With HSE03, we obtain for a Fe-for-Mn substitution (Fe_Mn) (site 1 of 2) in hexagonal Mn₄AuC₂As (space group P6̄m2, No. 187) (1 in 16) a D(E) averaged from about 0.4 eV below to about 0.4 eV above EF of 0.376 states/eV per atom, an electron spin polarization in an energy window around EF of -15.22 %, a total spin magnetic moment of the cell of 46.31 μB and a max. atomic spin moment ms of 3.171 μB. With DFT (LDA), we obtain for the neutral Cu vacancy (V_Cu) (next to 2 Ag, 8 Cu and 2 Ir) in tetragonal IrAgCu₆ (space group P4/mmm, No. 123) (32-atom cell) a D(E) averaged from about 0.4 eV below to about 0.4 eV above EF of 0.608 states/eV per atom. With rev-vdW-DF2, we obtain for a Bi-for-Ti substitution (Bi_Ti) (next to 2 C and 4 N) in orthorhombic TiHfCN (space group Pmm2, No. 25) (1 in 8) a D(E) averaged from about 0.4 eV below to about 0.4 eV above EF of 0.254 states/eV per atom. With HSE03, we obtain for trigonal PdAl₆Ge₂ (space group P31m, No. 157) a D(E) averaged from about 0.4 eV below to about 0.4 eV above EF of 0.288 states/eV per atom. With DFT (LDA), we obtain for Ga substituting for Zn (site 1 of 5) in FeZn13 (space group C2/m) (7.69% Ga) a D(E) averaged from about 0.4 eV below to about 0.4 eV above EF of 0.272 states/eV per atom. Calculations on a Te-for-Sb substitution (Te_Sb) in orthorhombic ordered Ga₀.₅Al₀.₅Sb (space group C222, No. 21) (6.25% Te) with r2SCAN+SOC yield a D(E) averaged from about 0.4 eV below to about 0.4 eV above EF of 0.353 states/eV per atom. With DFT-HSE06, we obtain for a Sn-for-Zn substitution (Sn_Zn) (next to 1 Co, 2 Mg and 9 Zn) in triclinic MgCoZn₁₁ (space group P1̄, No. 2) (1 in 22) a D(E) averaged from about 0.4 eV below to about 0.4 eV above EF of 0.258 states/eV per atom. Calculations on the neutral Sr vacancy (V_Sr) in tetragonal Sr₂NiH₅ (space group I4mm, No. 107) (32-atom cell) with DFT-HSE06 (remark: doubtful: a missing or small moment may come from starting with too little spin, or none) yield a D(E) averaged from about 0.4 eV below to about 0.4 eV above EF of 0.167 states/eV per atom. Calculations on neutral antisite Ga on the Ti sublattice (Ga_Ti) in orthorhombic TiPt₂Ga (space group Pmmn, No. 59) (32-atom cell) with HISS yield a D(E) averaged from about 0.4 eV below to about 0.4 eV above EF of 0.354 states/eV per atom. With DFT-HSE06, we obtain for a Sb-for-As substitution (Sb_As) (next to 6 Ti) in hexagonal TiNbCAs (space group P6̄m2, No. 187) (1 in 8) a D(E) averaged from about 0.4 eV below to about 0.4 eV above EF of 0.270 states/eV per atom. With r2SCAN+D3(BJ), we obtain for neutral antisite Te on the Hf sublattice (Te_Hf) in monoclinic HfTiSe₃Te (space group P2₁/m, No. 11) (24-atom cell) a D(E) averaged from about 0.4 eV below to about 0.4 eV above EF of 0.313 states/eV per atom. Calculations on Au substituting for Pd in SrPd4Bi2 (space group I4/mcm) (6.25% Au) with mTASK yield a D(E) averaged from about 0.4 eV below to about 0.4 eV above EF of 0.434 states/eV per atom. With DFT-r2SCAN, we obtain for a neutral native Y interstitial (Yᵢ) in trigonal Mg₃Y₃PtCuAl (space group P3, No. 143) (27-atom cell) a D(E) averaged from about 0.4 eV below to about 0.4 eV above EF of 0.564 states/eV per atom. Calculations on a Cu-for-Ni substitution (Cu_Ni) in tetragonal Zr₂Ni₂Ag (space group P4/mbm, No. 127) (1 in 12) with DFT-r2SCAN yield a D(E) averaged from about 0.4 eV below to about 0.4 eV above EF of 0.717 states/eV per atom. Calculations on a Pb-for-Al substitution (Pb_Al) in tetragonal Ni₂CuAl (space group I4/mmm, No. 139) (1 in 8) with N12 yield a D(E) averaged from about 0.4 eV below to about 0.4 eV above EF of 0.386 states/eV per atom. Calculations on a P-for-S substitution (P_S) (site 2 of 4) in trigonal Mo₃SnS₄Se₄ (space group P3m1, No. 156) (1 in 12) with r2SCAN+rVV10 yield a D(E) averaged from about 0.4 eV below to about 0.4 eV above EF of 0.188 states/eV per atom. Calculations on a Li-for-Zn substitution (Li_Zn) (next to 1 Pd and 2 Zn) in monoclinic Ba₃Pd₂Zn₄ (space group C2/m, No. 12) (1 in 12) with HSE12s yield a D(E) averaged from about 0.4 eV below to about 0.4 eV above EF of 0.547 states/eV per atom. Calculations on W substituting for Ta in TaRhAl2 (space group P4/mmm) (1 in 8) with DFT (LDA) yield a D(E) averaged from about 0.4 eV below to about 0.4 eV above EF of 0.372 states/eV per atom. With DFT-r2SCAN, we obtain for Se substituting for S (site 1 of 4) in WSnS2Te2 (space group P1) (1 in 8) a D(E) averaged from about 0.4 eV below to about 0.4 eV above EF of 0.303 states/eV per atom. Calculations on cubic IrRhCuSi (space group F4̄3m, No. 216) with OFR2 yield a D(E) averaged from about 0.4 eV below to about 0.4 eV above EF of 0.431 states/eV per atom. Calculations on hexagonal Mg₂Ag₃Cd₃ (space group P6̄m2, No. 187) with r2SCAN+D3(BJ) (remark: doubtful) yield a D(E) averaged from about 0.4 eV below to about 0.4 eV above EF of 0.272 states/eV per atom. With DFT-PBEsol, we obtain for a Nb-for-Hf substitution (Nb_Hf) (site 1 of 2) in hexagonal Hf₄ZnC₂Sb (space group P6̄m2, No. 187) (1 in 16) a D(E) averaged from about 0.4 eV below to about 0.4 eV above EF of 0.481 states/eV per atom. With HSE03, we obtain for a Nb-for-Zr substitution (Nb_Zr) (4-fold site) in tetragonal Zr₃Ge₂ (space group P4/mbm, No. 127) (1 in 18) a D(E) averaged from about 0.4 eV below to about 0.4 eV above EF of 0.593 states/eV per atom. With vdW-DF3-opt2, we obtain for a S-for-C substitution (S_C) (next to 4 Nb and 2 V) in monoclinic Nb₄VC₅ (space group C2/m, No. 12) (1 in 15) a D(E) averaged from about 0.4 eV below to about 0.4 eV above EF of 0.423 states/eV per atom.